DFT results

(10-10) surface of GaN with one NH2 group on each outermost gallium atom and one hydrogen atom on each outermost nitrogen atom, reaction N-H* + WF6 → N-WF5* + HF (first ligand exchange), cell area 0.99 nm²
functional: r2SCAN+rVV10
remark: other bonds change too
new W-N bond length in the product: 1.77 Å